[r2SCAN+rVV10] monoclinic SnPO₃F (010) surface [No. 14]: surface formation energy = 0.18 J m⁻²
[DFT-r2SCAN] orthorhombic Co₅BaP₃ [No. 63] (remark: the magnetic order is undecided): magnetic moment = 0.33 μB/atom